DFT results

[r2SCAN] ZnGaAlTe3Se (P1): refractive index n for polarisation along θ = 65° from z, φ = −49° from x = 2.731, refractive index n for polarisation along θ = 89° from z, φ = 41° from x = 2.804, refractive index n for polarisation along θ = 25° from z, φ = 134° from x = 2.810
[r2SCAN + spin-orbit coupling] dysprosium oxysulfate (C2/c), mobile holes (h⁺): S at carrier concentration 1e+18 cm⁻³ and T = 900 K = 849 μV K⁻¹, S at carrier concentration 1e+19 cm⁻³ and T = 900 K = 651 μV K⁻¹, S at carrier concentration 1e+20 cm⁻³ and T = 900 K = 452 μV K⁻¹, S at carrier concentration 1e+21 cm⁻³ and T = 900 K = 252 μV K⁻¹
[r2SCAN] calcium metasilicate (P2_1/m) (remark: without LO-TO splitting): highest optical phonon frequency at Γ = 1057 cm-1
[HSE06 + spin-orbit coupling] Ag2HgSiTe3Se (Cm): intrinsic Seebeck coefficient at 600 K with DOS scattering = -516 μV K⁻¹, intrinsic Seebeck coefficient at 900 K with DOS scattering = -362 μV K⁻¹